Q: What does r2SCAN give for the Sigma 17 (530)[001] symmetric tilt CSL boundary in iron (BCC) (remark: this method missed its lab check; r2SCAN probably overstates its magnetism)?
A: The grain-boundary energy, γ_GB is 1.345 J/m2 and the excess volume per unit area is 0.33 angstrom.